Calculated properties

PBE+D3 predicts that neutral V_Mg in ordered Mg0.5Cd0.5SnO3 in R3 (40-atom cell, chemical potentials of the pure elements) (remark: doubtful: it includes the strain energy of another functional's geometry) has a formation energy E_f of 9.22 eV.

SevenNet-l3i5 (machine-learned potential) gives neutral V_Cl (next to 1 Ti) in Cs4TiGeCl12 in R-3m (36-atom cell, chemical potentials of the pure elements) a formation energy E_f of 1.51 eV.

AM05 predicts that neutral V_Si (site 1 of 2) in silica in P-1 (36-atom cell, O-rich growth conditions) (remark: doubtful: it includes the strain energy of another functional's geometry) has a formation energy E_f of 7.66 eV.

r²SCAN+rVV10 gives a neutral O interstitial in CSi3 in Pm (24-atom cell, C-rich) (remark: doubtful: it includes the strain energy of another functional's geometry) a formation energy E_f of -3.43 eV.

WC gives neutral H_i in tantalum nitride in P-3m1 (36-atom cell, N-rich growth conditions) (remark: doubtful: it includes the strain energy of another functional's geometry) a formation energy E_f of 1.24 eV.

DFT-r2SCAN gives neutral Al_Ga (site 1 of 2) in InGaAlN3 in P3m1 (36-atom cell, chemical potentials of the pure elements) (remark: doubtful: it includes the strain energy of another functional's geometry) a formation energy E_f of -1.92 eV.

SevenNet-l3i5 (machine-learned potential) predicts that neutral V_Zr in zirconium tribromide in P63/mcm (24-atom cell, Zr-rich growth conditions) (remark: doubtful: it includes the strain energy of another functional's geometry) has a formation energy E_f of 1.26 eV.

r²SCAN+rVV10 gives neutral V_O in rhombohedral bismuth ferrite (40-atom cell, chemical potentials of the pure elements) (remark: doubtful: it includes the strain energy of another functional's geometry) a formation energy E_f of 4.09 eV.

PET-OMat-S (machine-learned potential) predicts that neutral C_i in hexagonal close-packed ruthenium (36-atom cell, chemical potentials of the pure elements) has a formation energy E_f of 1.76 eV.

optB88-vdW predicts that a neutral Ti vacancy (site 1 of 2) in ZrTi3O8 in C222 (36-atom cell, from the pure elements) (remark: doubtful: it includes the strain energy of another functional's geometry) has a formation energy E_f of 14.29 eV.

r²SCAN+D3(BJ)-ATM gives neutral V_O (site 2 of 2) in ScAl3O6 in R3 (40-atom cell, chemical potentials of the pure elements) a formation energy E_f of 7.27 eV.

DFT-PBE predicts that neutral V_Te in wurtzite zinc telluride in P63mc (36-atom cell, Zn-rich growth conditions) has a formation energy E_f of 1.98 eV.

revPBE predicts that neutral V_N (next to 1 Al) in YGaAl2N4 in P3m1 (32-atom cell, chemical potentials of the pure elements) (remark: doubtful: it includes the strain energy of another functional's geometry) has a formation energy E_f of 3.41 eV.

PET-OMat-S (machine-learned potential) gives a neutral Sn vacancy in Ag3Co3Sn2 in R-3m (32-atom cell, from the pure elements) a formation energy E_f of 1.87 eV.

DFT (LDA) predicts that neutral O_i in Rb4GaVF12 in P-3m1 (36-atom cell, chemical potentials of the pure elements) (remark: doubtful: it includes the strain energy of another functional's geometry) has a formation energy E_f of 1.67 eV.

MACE-MPA-0 (machine-learned potential) predicts that a neutral As interstitial in GaAs in R-3m (28-atom cell, As-rich) has a formation energy E_f of 1.92 eV.

SevenNet-l3i5 (machine-learned potential) predicts that a neutral Se-on-Te antisite (next to 3 W) in NbWSe2Te2 in P3m1 (24-atom cell, from the pure elements) (remark: doubtful: it includes the strain energy of another functional's geometry) has a formation energy E_f of -0.62 eV.

r²SCAN+SOC gives neutral Nb_Ti in TiNbSi4 in Amm2 (30-atom cell, chemical potentials of the pure elements) (remark: doubtful: it includes the strain energy of another functional's geometry) a formation energy E_f of 0.56 eV.

DFT-PBE predicts that neutral V_S in ordered Cd0.5Mg0.5S0.5Se0.5 in R3m (28-atom cell, chemical potentials of the pure elements) has a formation energy E_f of 3.00 eV.

DFT-PBE gives neutral Ba_Sr in BaSrIn2O5 in Cc (36-atom cell, chemical potentials of the pure elements) (remark: doubtful) a formation energy E_f of 0.29 eV.

PET-MAD-S 1.6 (machine-learned potential) gives neutral P_Al (next to 3 P and 1 Sb) in ordered AlP0.5Sb0.5 in R3m (28-atom cell, chemical potentials of the pure elements) a formation energy E_f of 2.84 eV.

rev-vdW-DF2 gives neutral V_P (site 1 of 2) in boron phosphide in P-6m2 (36-atom cell, P-rich growth conditions) a formation energy E_f of 6.55 eV.

SevenNet-l3i5 (machine-learned potential) gives neutral V_Li (next to 6 Li and 4 N) in Li16Nb2N8O in R-3 (27-atom cell, chemical potentials of the pure elements) a formation energy E_f of 1.94 eV.

rev-vdW-DF2 gives neutral H_i in NiPO3 in C2/m (30-atom cell, chemical potentials of the pure elements) (remark: not the ground state) a formation energy E_f of -0.96 eV.